Simulation summary

compound & system & theory & remark & Bader charge of interlayer O, averaged over atoms [e] & smallest distance between an oxygen atom and any silicon atom [Å] & smallest distance between an oxygen atom and any vanadium atom [Å] \\
\hline
the C40 VSi2(0001) / 7 O atoms per nm² / C40 VSi2(0001) junction & listed from the bottom up, close-packed rows parallel & r²SCAN & an idealized interface; a lower structure may exist & -1.60 & 1.66 & 1.92 \\